First-principles data

formula	symmetry	theory	result
Rh2Si2Se	P21/m, no. 11	r2SCAN+rVV10	net magnetic moment 0.00 μB/atom
Cr3NaO8	P21/c, no. 14	r2SCAN+U	density 3.24 g/cm³
Al6Fe3MoSi2	P4/nmm, no. 129	r2SCAN	shear modulus 126.1 GPa; Young's modulus 292 GPa
Ta2ZrGe3	P1, no. 1	r2SCAN	density 10.60 g/cm³; energy above competing phases 91 meV/atom; cohesive energy 6.01 eV/atom; states at Fermi level 0.19 per eV per atom